Compound, Space group, System, Theory, Remark, Hf-177 isotropic HFCC [MHz], Axial hyperfine constant b of hafnium-177 with A∥ = a + 2b [MHz]
monoclinic hafnium oxide, -, "La-H pair (La_Hf–Hᵢ), charge +1, spin 1/2, about C1 symmetry, nucleus: Hf with 7 O at 2.00 to 2.32 Å, 2.1 Å from the atom with the most spin", DD-PBE0 on HSE06 geometries, the isotropic part lacks core polarization, -23.0, -1.13
HfZrO4, Pc, "Ti on Hf's site, polar orthorhombic phase, Hf and Zr in alternate (001) planes, charge -2, spin 1, about C1 symmetry, nucleus: Hf with 7 O at 2.06 to 2.29 Å, 3.53 Å from the atom with the most spin", PBEsol on HSE06 geometries, hardly checked against measurements for such a metal; the isotropic part lacks core polarization, 3.50, 0.14
HfSiO4, I41/amd, "vacancy of Si, charge -3, spin 1/2, about Cs symmetry, nucleus: Hf with 8 O at 2.05 to 2.26 Å, 2.05 Å from the atom with the most spin", PBEsol on HSE06 geometries, this charge is never the stable one; the isotropic part lacks core polarization, -7.21, 2.47